Computed values

Formula & Symmetry & Functional & Reflectance (450 nm) [%] & Reflectance (550 nm) [%] & Reflectance (633 nm) [%] & Reflectance (650 nm) [%] \\
\hline
Pd5Pt2Zn & Pbam & r²SCAN & 65 & 69 & 72 & 73 \\